Simulation summary

r2SCAN+rVV10 predicts that an m-Hf0.5Zr0.5O2 (-101) slab in vacuum (P21/c, 8 cation layers) (Hf and Zr in alternate planes, with 3 HF taken up on each face per 35 Å² cell) (remark: the same calculation in HSE06 missed its lab check; sensitive to the arrangement of H; the k-mesh can miss a band edge) has an IE from the bulk valence band edge (two-face mean) of 8.06 eV.
r2SCAN+rVV10 predicts that the ligand transfer F* + SiHCl(CH3)2 → Cl* + SiHF(CH3)2, which hands Cl to a top Sn atom (originally bonded to 6 F) on SnF4(001) surface (1.65 nm² cell) has a Bader charge of the reacting Sn atom in the activated complex of 2.75 e, a Bader charge of the reacting F atom in the activated complex of -0.76 e, a Bader charge of the reacting Si atom in the activated complex of 2.82 e and a Bader charge of the reacting Cl atom in the activated complex of -0.54 e.
r2SCAN+rVV10 gives a free-standing (01-12) film of 8 cation layers cut from α (corundum, R-3c) Al2O3 (indexed on a 4.8 × 4.8 × 13.0 Å cell, with 1 NH3 taken up on each face per 24 Å² cell) (remark: not checked against measurements) an average bond length of surface NH3 bonded to 1 metal atom of 2.00 angstrom, a mean Bader charge of surface μ_1-NH3 of -0.01 e, an average metal–oxygen bond distance for surface O bonded to 3 cations of 1.87 angstrom, a mean QTAIM charge of surface O with 3 nearest-neighbour cations of -1.65 e, an average metal–oxygen bond distance for surface O bonded to 4 cations of 1.93 angstrom and a mean QTAIM charge of surface O with 4 nearest-neighbour cations of -1.68 e.
r2SCAN meta-GGA predicts that a Zn atom (bonded to 4 O; 3.39 Å from the defect) at an O vacancy (charge 0; the missing O was bonded to 3 In and 1 Zn; nearest metals In at 2.0 Å, In at 2.4 Å, Zn at 2.6 Å, In at 2.8 Å and Zn at 3.4 Å) in amorphous In-Zn oxide (In:Zn = 1:1) (remark: such values missed their lab check; a learned potential made the glass) has a ⁶⁷Zn quadrupolar coupling constant C_Q of 49.7 MHz and a η (EFG) of 0.66.